{"formula": "gas-phase reaction SnEt3 → SnEt2 + Et", "xc": "ωB97M(2)//PBE0-D3(BJ)", "bond dissociation enthalpy at 298 K [kJ/mol]": 156.2}
{"formula": "Al at the coincidence interface of Mo(110) with Ti-terminated TiN(111)", "case": "one solute atom per 0.98 nm², matched at 14:13 surface cells, rotated by 0.8°, TiN strained by 0.2% and -2.7%", "xc": "r²SCAN", "remark": "this method missed its lab check; an idealized interface, with no sites tried inside the TiN", "Rice-Wang change in the work of separation per solute atom (negative if embrittling) (solute on the TiN fracture surface) [eV]": 0.79, "change in the work of separation per area (solute on the TiN fracture surface) [J/m²]": 0.13}
{"formula": "B-doped Ge (Fd-3m, 8.1×10²⁰ cm⁻³, 1.85 at.% substitutional B)", "case": "periodic array of neutral dopants, at the undoped r2SCAN lattice, no spin-orbit coupling, conduction band edge taken at L", "xc": "TASK on r²SCAN geometries", "remark": "the same calculation in HSE06 missed its lab check; the band edge that is followed isn't the host's outermost in this method", "computed change in the band gap on doping (between the host-like band edges) [eV]": -0.044}
{"formula": "bare α-Al2O3(0001)", "case": "surface Al atom (bonded to 5 O; 0.6 Å below the adsorbate-free surface's top heavy atom) beside reacted ZnMe2 (split into CH3Zn (on O) and CH3 (on Al)), coverage 0.73 per nm²", "xc": "PBEsol ΔSCF on r²SCAN+rVV10 geometries", "remark": "its lab check passed, but had no case like this; other products may be lower", "core-level Al 2p3/2 binding-energy shift (relative to the substrate's own line) [eV]": -0.16}
{"formula": "bare W(110)", "case": "C atom (in C2H5Zn; bonded to 2 H, C and Zn) of reacted ZnEt2 (split into C2H5Zn (on W) and C2H5 (on W)), coverage 0.88 per nm²", "xc": "PBEsol ΔSCF on r²SCAN+rVV10 geometries", "remark": "its lab check passed, but had no case like this; other products may be lower", "core-level C 1s binding energy (from the Fermi level, calibrated to one measured line) [eV]": 283.29}
{"formula": "gaseous ZnEt(NEt2)", "case": "name: (diethylamido)(ethyl)zinc", "xc": "ωB97M-V without VV10//ωB97X-D3(BJ)", "dipole moment [D]": 0.10}
{"formula": "hydroxyl-covered monoclinic HfO2(-111) with OH densities of 2.3 nm⁻² (terminal) and 2.3 nm⁻² (bridging)", "case": "Hf atom (in C4H11HfN2; bonded to 2 N and C, and to 2 O of the surface) of the adsorbed product of the step O-Hf(NMe2)3* → O-Hf(NMe2)(NMeCH2)* + HNMe2 (earlier: Hf(NMe2)4 binds at O-H and loses NMe2 as HNMe2), coverage 0.76 per nm²", "xc": "r²SCAN ΔSCF on r²SCAN+rVV10 geometries", "remark": "its lab check passed, but had no case like this; the product may have lower forms; less sure for a transition metal in a compound", "core-level Hf 4f7/2 binding-energy shift (relative to the substrate's own line) [eV]": -0.87, "initial-state part of the Hf 4f7/2 shift (relative to the substrate's own line) [eV]": -0.86, "final-state (screening) part of the Hf 4f7/2 shift (relative to the substrate's own line) [eV]": -0.01}
{"formula": "H adatom on Ir(111) precovered with 7.8 CO per nm²", "case": "1.03 nm² cell", "xc": "RPBE//rev-vdW-DF2", "remark": "the same calculation in rev-vdW-DF2 missed its lab check on clean surfaces", "formation energy (against H2(g)) [eV]": -0.19, "change in adsorption energy from the clean surface (positive if weaker) [eV]": 0.19}
{"formula": "cubic WN (tungsten nitride)", "sg": "Pm-3m, cubic", "case": "hydrogen trapped by the tungsten vacancy", "xc": "r²SCAN", "remark": "not checked against measurements", "log10 of the vacancies per host atom needed to trap half of the H (100 °C)": -11.9, "log10 of the vacancies per host atom needed to trap half of the H (400 °C)": -7.3, "log10 of the vacancies per host atom needed to trap half of the H (800 °C)": -5.1}
{"formula": "CpNi(allyl)/SiH3Cl thermal ALD process for NiSi2 on Si-terminated NiSi2(111)", "case": "doses: 10 Pa for 2 s then 100 Pa for 10 s, with 5 s purges", "xc": "a mean-field microkinetic model on rev-vdW-DF2 (worse than guessing on published processes)", "remark": "this model missed its lab check; growth from the precursor alone may be false; the model has no sink for the precursor's carbon, so any that stays limits growth; no sign that the precursor is stable; some by-products' volatility is assumed; saturation is unsure, as dense layers rebuild the surface; rests on which adsorbates are assumed to crowd each other; the precursor may go on decomposing, so the real window may end far lower; the film may be impure; a dose's limit may be the assumed depth at some temperatures", "highest temperature of the ALD window (scanned from 50 to 400 °C) [°C]": 400}
{"formula": "w-AlN", "case": "aluminum vacancy (V(Al)), net spin 3 μB at charge 0 and 2 μB at charge -1", "xc": "r²SCAN", "remark": "such barriers missed their lab check, and real ones can be far lower", "Marcus capture barrier (hole capture at charge -1) [eV]": 0.53}
{"formula": "an isolated pair of neutral Fe and Co atoms", "case": "lowest electronic state found, spin-unrestricted", "xc": "scalar-relativistic Hartree-Fock", "remark": "unlike r2SCAN's", "net number of unpaired spins (0.5 Å apart)": 5, "net number of unpaired spins (0.8 Å apart)": 3, "net number of unpaired spins (1.4 Å apart)": 3, "net number of unpaired spins (1.5 Å apart)": 7, "net number of unpaired spins (1.6 Å apart)": 7, "net number of unpaired spins (1.8 Å apart)": 7}
{"formula": "amorphous InGaZnO4 cooled from the melt at 270 K/ps", "case": "In atom (with a share of the trapped electrons; neighbours O at 2.09, 2.16, 2.18 and 2.19 Å; nearest metal Ga at 2.88 Å; 1.9 Å from the defect) at an O vacancy (charge 0; the missing O was bonded to 2 In, 1 Ga and 1 Zn; nearest metals Ga at 1.6 Å, In at 1.9 Å, Zn at 2.0 Å, In at 2.3 Å and In at 3.6 Å)", "xc": "r²SCAN", "remark": "such values missed their lab check, which had only other elements; a learned potential made the glass", "quadrupole coupling C_Q of ¹¹⁵In [MHz]": 138, "field-gradient asymmetry η": 0.78}
{"formula": "pristine anatase TiO2(101)", "case": "surface O atom (bonded to 3 Ti; 2.4 Å below the surface's top heavy atom; one of 6 alike)", "xc": "PBEsol ΔSCF on r²SCAN+rVV10 geometries", "core-level O 1s binding energy (from the vacuum level, calibrated to one measured line) [eV]": 536.25, "core-level O 1s binding-energy shift (relative to the substrate's own line) [eV]": 0.58}
{"formula": "dissociation step *RhCl(CO)2 → *RhCl(CO) + *CO on O/Rh(111) with 9.9 O atoms per nm² already on the surface", "case": "1.01 nm² cell", "xc": "r²SCAN+rVV10//rev-vdW-DF2", "remark": "the same calculation in rev-vdW-DF2 missed its lab check on clean surfaces' barriers; the layer rearranges into a higher form than its reference, and a lower one may exist; the search may have missed a lower arrangement of the layer; the barrier may be far too high, as the top wasn't joined to the reactant; no saddle, as the path falls straight to the products; the slab's lower magnetic state isn't used", "energy of the proposed path's top above the adsorbed reactant [eV]": 0.93, "energy of the proposed path's top relative to the gas-phase reactant [eV]": -1.44}
{"formula": "gaseous Ir(NH2)⁺", "case": "quartet, cation of: amidoiridium", "xc": "ωB97M-V//ωB97X-D3(BJ)", "remark": "the doublet is spin-contaminated, so the true gap may differ much", "electronic energy of the doublet relative to the quartet [eV]": 0.18}